DFT results

With HSE06 on r2SCAN geometries, we obtain for a Zn atom (bonded to 4 O at 1.88 to 2.23 Å) in a-InGaZnO (In:Ga:Zn = 2:1:3) (defect-free, quenched sample 4) (remark: such values missed their lab check; a learned potential made the glass) a C_Q(⁶⁷Zn) of 28.9 MHz.

Calculations on a Zn atom (bonded to 4 O; 2.40 Å from the defect) at interstitial H (charge -1; as a hydroxyl; nearest metals Zn at 2.4 Å, Zn at 2.4 Å, In at 2.6 Å, Zn at 2.7 Å and In at 2.9 Å) in a-InZnO (In:Zn = 1:5) with LAK on r2SCAN geometries (remark: such values missed their lab check; a learned potential made the glass; it may ionize in a larger cell; metals trap two of the electrons, and in HSE06 such forms are almost never as stable as charge +1; the sign means little, as η is near 1) yield a C_Q(⁶⁷Zn) of -12.1 MHz.

With LAK on r2SCAN geometries, we obtain for a Zn atom (bonded to 4 O; 3.22 Å from the defect) at an O vacancy (charge 0; the missing O was bonded to 3 Zn; nearest metals Zn at 1.5 Å, Zn at 1.7 Å, Zn at 1.7 Å, Zn at 2.9 Å and Zn at 3.2 Å) in a-InZnO (In:Zn = 1:2) (remark: such values missed their lab check; a learned potential made the glass) a C_Q(⁶⁷Zn) of 31.2 MHz.

Calculations on a Zn atom (bonded to 4 O; 3.61 Å from the defect) at interstitial H (charge -1; as H on metal; nearest metals Zn at 1.6 Å, Zn at 1.6 Å, In at 2.9 Å, In at 2.9 Å and In at 3.2 Å) in a-InZnO (In:Zn = 1:1) with HSE06 on r2SCAN geometries (remark: such values missed their lab check; a learned potential made the glass; usually not the lowest form at this charge; includes a lasting rearrangement of the glass; the sign means little, as η is near 1) yield a C_Q(⁶⁷Zn) of -23.2 MHz.

Calculations on a Zn atom (bonded to 4 O; 2.95 Å from the defect) at an O vacancy holding two H (charge 0; as two H on metals; the missing O was bonded to 3 In and 1 Zn; nearest metals In at 1.7 Å, Zn at 2.3 Å, In at 2.4 Å, In at 2.7 Å and In at 3.6 Å) in a-InZnO (In:Zn = 1:3) with LAK on r2SCAN geometries (remark: such values missed their lab check; a learned potential made the glass; the sign means little, as η is near 1) yield a C_Q(⁶⁷Zn) of 21.6 MHz.

With HSE06 on r2SCAN geometries, we obtain for a Zn atom (bonded to 4 O at 1.92 to 2.07 Å) (the higher in coupling of 2 such) in a-GaZnO (Ga:Zn = 1:1) (defect-free, quenched sample 6) (remark: such values missed their lab check; a learned potential made the glass) a C_Q(⁶⁷Zn) of 23.3 MHz.

Calculations on a Zn atom (bonded to 4 O; 3.88 Å from the defect) at interstitial H (charge -1; as a hydroxyl; nearest metals Zn at 2.5 Å, In at 2.8 Å, In at 3.0 Å, In at 3.1 Å and Zn at 3.2 Å) in amorphous In-Ga-Zn oxide (In:Ga:Zn = 2:1:2) with HSE06 on r2SCAN geometries (remark: such values missed their lab check; a learned potential made the glass; metals trap two of the electrons, and in HSE06 such forms are almost never as stable as charge +1) yield a C_Q(⁶⁷Zn) of -19.4 MHz.

Calculations on a Zn atom (bonded to 4 O; 3.56 Å from the defect) at interstitial H (charge -1; as H on metal; nearest metals Zn at 1.6 Å, Zn at 1.7 Å, Zn at 2.7 Å, Zn at 2.9 Å and Zn at 3.0 Å) in a-GaZnO (Ga:Zn = 1:5) with r2SCAN (remark: such values missed their lab check; a learned potential made the glass; usually not the lowest form at this charge; includes a lasting rearrangement of the glass; the sign means little, as η is near 1) yield a C_Q(⁶⁷Zn) of -14.9 MHz and a quadrupole asymmetry parameter η of 0.98.

Calculations on a Zn atom (bonded to 4 O; 3.30 Å from the defect) at interstitial H (charge +1; as a hydroxyl; nearest metals Ga at 2.3 Å, Ga at 2.6 Å, Ga at 2.7 Å, Ga at 3.1 Å and Ga at 3.3 Å) in a-GaZnO (Ga:Zn = 2:1) with HSE06 on r2SCAN geometries (remark: such values missed their lab check; a learned potential made the glass; includes a lasting rearrangement of the glass) yield a C_Q(⁶⁷Zn) of -20.5 MHz.

With LAK on r2SCAN geometries, we obtain for a Zn atom (neighbours O at 1.95, 2.00, 2.00 and 2.13 Å; H at 1.86 Å; nearest metal Zn at 2.95 Å; 1.86 Å from the defect) at interstitial H (charge -1; as H on metal; nearest metals Zn at 1.9 Å, In at 1.9 Å, Zn at 2.2 Å, Zn at 2.5 Å and Zn at 3.2 Å) in a-InGaZnO (In:Ga:Zn = 1:1:4) (remark: such values missed their lab check; a learned potential made the glass; usually not the lowest form at this charge; includes a lasting rearrangement of the glass) a C_Q(⁶⁷Zn) of -10.0 MHz and a quadrupole asymmetry parameter η of 0.72.

Calculations on a Zn atom (bonded to 3 O; to 4 O without the defect; 3.59 Å from the defect) at interstitial H (charge -1; as a hydroxyl; nearest metals Ga at 2.3 Å, In at 2.7 Å, In at 2.8 Å, In at 3.1 Å and Ga at 3.2 Å) in a-InGaZnO (In:Ga:Zn = 2:3:1) with LAK on r2SCAN geometries (remark: such values missed their lab check; a learned potential made the glass; it may ionize in a larger cell; metals trap two of the electrons, and in HSE06 such forms are almost never as stable as charge +1) yield a C_Q(⁶⁷Zn) of 52.4 MHz.

Calculations on a Zn atom (bonded to 4 O; 3.67 Å from the defect) at interstitial H (charge +1; as a hydroxyl; nearest metals Zn at 2.5 Å, Zn at 2.5 Å, In at 2.6 Å, In at 2.7 Å and In at 2.8 Å) in a-InGaZnO (In:Ga:Zn = 1:3:2) with HSE06 on r2SCAN geometries (remark: such values missed their lab check; a learned potential made the glass) yield a C_Q(⁶⁷Zn) of 23.4 MHz.